According to DD-PBE0, interstitial O in amorphous In-Ga-Zn oxide (In:Ga:Zn = 3:1:2) (remark: a learned potential made the glass; not checked against measurements; it may sooner change its charge at some sites; a lower hop is often missed; the sites that gave a value needn't be typical) has a standard deviation over sites of the lowest single-hop barrier (charge -2, the spare oxide ion moves on) of 0.38 eV.
At the HSE06 (relaxed in HSE06) level, interstitial Cl in a non-crystalline In-Ga-Zn mixed oxide (In:Ga:Zn = 3:2:1 by moles of metal) (remark: a learned potential made the glass; not checked against measurements; a lower hop is often missed; one hop doesn't show how mobile it is) shows a std. dev. over sites of the minimum single-hop Cl migration energy, charge state -1 of 0.60 eV.
At the r2SCAN level, Cl on O's site in amorphous InGaZnO4 (remark: a learned potential made the glass; not checked against measurements; a lower hop is often missed; one hop doesn't show how mobile it is) shows a std. dev. over sites of the minimum single-hop Cl migration energy, charge state +1 of 0.90 eV.
According to DD-PBE0, hydrogen interstitial defect in a-Ga-Zn-O, Ga/Zn = 1/1 (remark: a learned potential made the glass; not checked against measurements; in r2SCAN it would probably ionise first at some sites; a larger cell would probably lower r2SCAN's barrier at some sites) has a σ over sites of the lowest single-hop barrier for metal-bonded H to hydroxyl, charge -1 of 0.37 eV.
According to HSE06, hydrogen interstitial defect in a-In-Ti-O, In/Ti = 5/1 (remark: a learned potential made the glass; not checked against measurements; in r2SCAN it would probably ionise first at some sites) has a standard deviation over sites of the lowest single-hop migration barrier for H moving between metal atoms, charge state -1 of 0.32 eV.
According to HISS, fluorine interstitial defect in a-In-Zn-O, In/Zn = 2/1 (remark: a learned potential made the glass; not checked against measurements; a lower hop is often missed; one hop doesn't show how mobile it is) has a std. dev. over sites of the minimum single-hop F migration energy, charge state -1 of 0.47 eV.
According to HSE06, oxygen interstitial defect in a-Ga-Zn-O, Ga/Zn = 5/1 (remark: a learned potential made the glass; not checked against measurements; a lower hop is often missed) has a standard deviation over sites of the lowest single-hop barrier (charge -2, the spare oxide ion moves on) of 0.29 eV.
According to DD-PBE0, oxygen interstitial defect in a-Ga-Zn-O, Ga/Zn = 1/5 (remark: a learned potential made the glass; not checked against measurements; it may sooner change its charge at some sites; a lower hop is often missed) has a standard deviation over sites of the lowest single-hop barrier (charge -2, the spare oxide ion moves on) of 0.28 eV.